Calculated properties

Calculations on IF3 (Pnma) (compare: mixture) with BEEF-vdW against the same mixture yield an E(compound) − E(competing-phase mixture) in BEEF-vdW of 88 meV per atom.
With BEEF-vdW against the same mixture, we obtain for rhombohedral La4CNTeCl3 (R3m, No. 160) (compare: mixture) an E(compound) − E(competing-phase mixture) in BEEF-vdW of 295 meV per atom.
With BEEF-vdW against the same mixture, we obtain for rhombohedral Sr2(BN2)(N3) (R-3m, No. 166) (compare: mixture) an E(compound) − E(competing-phase mixture) in BEEF-vdW of -42 meV per atom.
Calculations on orthorhombic MgCoSi (Pnma, No. 62) (compare: mixture) with BEEF-vdW against the same mixture yield an E(compound) − E(competing-phase mixture) in BEEF-vdW of 22 meV per atom.
With BEEF-vdW against the same mixture, we obtain for hexagonal Ta3Tc3BP2 (P-62m, No. 189) (compare: mixture) an E(compound) − E(competing-phase mixture) in BEEF-vdW of 22 meV per atom.
Calculations on LaPt2Si (Cmcm) (compare: mixture) with BEEF-vdW against the same mixture yield an E(compound) − E(competing-phase mixture) in BEEF-vdW of -32 meV per atom.